First-principles data

Crystal	Symmetry	Theory	Lowest q = 0 optical phonon frequency ν_opt (minus sign if imaginary) [cm-1]
Ru1 V5 W4	P4/mmm, No. 123	SevenNet-0 (machine-learned potential)	34.32
Ni3 W1	P63/mmc, No. 194	GGA-PBEsol	99.13
Cd3 Mg2 S1 Te4	Imm2, No. 44	SevenNet-0 (machine-learned potential)	25.77
ZrTa3Ga2	Fmm2	PET-OMAD-S (machine-learned potential)	80.19
Rh3Sn4	R-3m	GGA-PBEsol	85.56
TaNbSn	I4mm	GGA-PBEsol	152.5
Mn1 Ta4	I4/m, No. 87	GGA-PBEsol	120.5
Cd2 S2 Se3 Zn3	Imm2, No. 44	Stillinger-Weber (force field)	50.64
Au1 Si1 Y1	P-62m, No. 189	GGA-PBEsol	58.58
CaMnF6	C2/m	PET-OMat-S (machine-learned potential)	69.66
Hf1 N5 Nb1 Zr3	I4mm, No. 107	PET-OMAD-S (machine-learned potential)	91.16
Ge1 Si1 Sr1 Zn2	I4mm, No. 107	PET-OMAD-S (machine-learned potential)	-33.41